Simulation summary

transition-state theory on optB88-vdW//r2SCAN+rVV10 (no better than guessing on published processes) gives the initial uptake of tricarbonyl(trimethylenemethane)ruthenium after the inhibitor ethanol (100 Pa; a full layer wherever it stays) on pristine Mo(110) compared to a-SiO2 with a surface OH density of 4.1 per nm² (precursor partial pressure 10 Pa) (remark: r2SCAN+rVV10 missed its lab check on sticking probabilities; first steps on ideal surfaces, not a film's selectivity; one patch of a glass that a learned potential made; the reference surface relaxed to a lower form; the slab has a lower form; this approach missed its lab check on selectivity; uptake on Mo(110) is rough) a log10 of the ratio of the uptake rate on Mo(110) to that on SiO2 at 150 °C of -5.1.